Calculated properties

Task: estimate the DFT-PBE result for the (110) surface of CuPt (P4/mmm) (5.9 Å film).
Answer: E_surf 1.74 J/m^2

Task: estimate the SevenNet-l3i5 (machine-learned potential) result for a (100) slab of tetragonal ordered ZnSe0.8Te0.2 (I-4m2) (6.1 Å slab).
Answer: E_surf 0.35 J/m^2

Q: What does DFT-PBE give for cubic NaCd3 (Fm-3m)?
A: The bulk modulus K is 31 GPa.

Q: What does HSE03 give for a (010) slab of orthorhombic Ta2O5 (Cmmm) (19.5 Å slab)?
A: The E_vac − E_VBM is 6.47 eV.

Task: estimate the DFT-PBE result for V_O^0 in Föppl-structure LiO (32-atom host supercell, O-rich regime).
Answer: formation energy E_f 0.70 eV

Q: What does PET-OMat-S (machine-learned potential) give for a (0001) slab of hexagonal Lu (P6_3/mmc) (10.9 Å slab)?
A: The E_surf is 0.87 J/m^2.

Q: What does HSE06@PBE give for triclinic ordered Si0.5Ge1.5N2O (P1)?
A: The calculated largest spacing between adjacent energy levels near the Fermi level is 4.782 eV and the calculated ε(lowest unoccupied) − ε(highest occupied) is 4.782 eV.

Q: What does DFT-PBE give for monoclinic ordered In0.25Ga0.75P0.75As0.125Sb0.125 (Cm)?
A: The volume is 23.6 Å³ per atom.

Q: What does DFT-PBEsol give for a sheet of BiSb5Se9?
A: The mean NN distance is 2.819 Å, the z_max − z_min of the atomic positions is 6.867 Å, the a is 6.962 Å, the average distance from Bi to its 6 nearest neighbors is 2.942 Å and the average distance from Sb to its 6 nearest neighbors is 2.878 Å.

Task: estimate the PBEsol+U result for a (110) slab of rutile (TiO2) (6.5 Å slab) (remark: doubtful: it includes the strain energy of another functional's geometry).
Answer: E_surf 0.70 J/m^2
Measurements on TiO2 (rutile, P42/mnm) find a mean surface energy of 2.2 J/m² (surface enthalpy).

Q: What does DFT-r2SCAN give for a (010) slab of orthorhombic TiWSi4 (Amm2) (6.7 Å slab)?
A: The WF is 4.69 eV.

Task: estimate the DFT-PBEsol result for a (010) slab of monoclinic RbBSe3 (P2_1/c) (18.4 Å slab).
Answer: E_surf 0.12 J/m^2

Q: What does DFT-PBEsol give for Zr substituting for W (next to 1 Ge and 9 Si) in W3GeSi5 (Fmm2) (1 in 9)?
A: The electronic density of states near the Fermi level (within about 0.4 eV) is 0.215 states/eV per atom.

Task: estimate the PBE+D3(BJ) result for the (010) surface of InTe (C2/m) (8.9 Å film).
Answer: E_vac − E_VBM 4.92 eV

Task: estimate the optB88-vdW result for Sb_Ge (next to 4 Ge) in trigonal ordered Sn0.5Ge0.5 (P3m1) (1 out of 12).
Answer: electronic density of states near the Fermi level (within about 0.4 eV) 0.188 states/eV per atom

Q: What does DFT-PBE give for cubic Zr4CN3 (Pm-3m) (remark: doubtful)?
A: The electronic density of states near the Fermi level (within about 0.4 eV) is 0.297 states/eV per atom.

Q: What does DFT-PBE give for a (001) slab of monoclinic InGaAlN3 (P2_1) (14.6 Å slab) (remark: doubtful: it includes the strain energy of another functional's geometry)?
A: The E_surf is 1.95 J/m^2.

Q: What does DFT (LDA) give for a (111) slab of cubic SrF2 (Fm-3m) (9.9 Å slab) (remark: doubtful: it includes the strain energy of another functional's geometry)?
A: The E_surf is 0.53 J/m^2.
Experiment gives it a surface energy of 0.356 J/m² (single crystal, (111) face, cleavage).

Task: estimate the MACE-MPA-0+D3(BJ) (machine-learned potential) result for V_Al^0 (site 2 of 2) in rhombohedral ordered In0.6Al0.4As (R3m) (40-atom simulation cell, with respect to the elemental phases).
Answer: formation energy E_f 2.59 eV

Q: What does DFT (LDA) give for a sheet of monoclinic ordered InTe0.5Se0.25S0.25 (Cm) (1-layer) (remark: doubtful)?
A: The E_vac − E_VBM is 5.38 eV.

Q: What does DFT-PBEsol give for rhombohedral ordered Al0.5In0.5GaS3 (R3)?
A: The longitudinal sound velocity vl (polycrystalline) is 5.797 km/s, the isotropic aggregate VS is 2.878 km/s and the Debye temperature derived from elastic moduli is 361.7 K.

Task: estimate the DFT-PBEsol result for As_O in orthorhombic Fe2OSe (Cmmm) (1 out of 8).
Answer: electronic density of states near the Fermi level (within about 0.4 eV) 0.896 states/eV per atom, total spin moment per cell 0.003 μ_B and largest on-site spin moment 2.605 μ_B

Task: estimate the DFT-r2SCAN result for a (110) slab of InSb (13.8 Å slab) (remark: doubtful: it includes the strain energy of another functional's geometry).
Answer: E_surf 0.44 J/m^2

Q: What does DFT-PBEsol give for a (100) slab of rutile GeO2 (P4_2/mnm) (8.9 Å slab)?
A: The E_vac − E_VBM is 8.41 eV.